Computed values

Within DFT-r2SCAN, La4ZrN4 (space group P-3m1) is found to have a B_0 of 83 GPa.
HoHg3 (space group P63/mmc) was studied in DFT-r2SCAN, where its B_0 equals 72 GPa.
LaGa2 (space group P6/mmm) was studied in DFT-r2SCAN, where its B_0 equals 73 GPa.
SrCu6Si2 (space group P4/mmm) was studied in DFT-r2SCAN, where its B_0 equals 107 GPa.
Within r²SCAN+rVV10, Y3Pd5 (space group P-62m) is found to have a B_0 of 113 GPa.
Within DFT-r2SCAN, Ca2NiPtP2 (space group Pmc21) is found to have a B_0 of 99 GPa.
TiCo6Ge6 (space group P6/mmm) was studied in DFT-r2SCAN, where its B_0 equals 191 GPa.
Fe5Si (space group P-3m1) was studied in r²SCAN+rVV10, where its B_0 equals 177 GPa.
Sc6Rh2Sn (space group Immm) was studied in DFT-r2SCAN, where its B_0 equals 84 GPa.
Y2MnAl3 (space group R-3m) was studied in DFT-r2SCAN, where its B_0 equals 79 GPa.
Within DFT-r2SCAN, Ba2AgGa7 (space group P-4m2) is found to have a B_0 of 54 GPa.
Within DFT-r2SCAN, Ba2In2O5 (space group P21/c) is found to have a B_0 of 57 GPa.
Within DFT-r2SCAN, WMnPt6 (space group P4/mmm) is found to have a B_0 of 252 GPa.
Within DFT-r2SCAN, V15GeP64 (space group C2) is found to have a B_0 of 82 GPa.
Within r²SCAN+rVV10, MgAu2Ga (space group P63/mmc) is found to have a B_0 of 113 GPa.
Within r²SCAN+rVV10, ZrNiBi (space group F-43m) is found to have a B_0 of 120 GPa.
Within DFT-PBEsol, Nb5Se8 (space group C2/m) is found to have a B_0 of 60 GPa.
Pd6AuZn (space group Fm-3m) was studied in DFT-PBEsol, where its B_0 equals 193 GPa.
Within DFT-r2SCAN, L12 Co3Pt is found to have a B_0 of 207 GPa.
Within r²SCAN+rVV10, AgAuTe2Se2 (space group P2/c) is found to have a B_0 of 40 GPa.
K3BrCl2 (space group P-3m1) was studied in DFT-r2SCAN, where its B_0 equals 18 GPa.
BaCdTl3 (space group I4mm) was studied in DFT-r2SCAN, where its B_0 equals 32 GPa.
Within DFT-r2SCAN, YWN2 (space group C2/m) is found to have a B_0 of 260 GPa.
Ca2FeNi16 (space group R3m) was studied in DFT-r2SCAN, where its B_0 equals 152 GPa.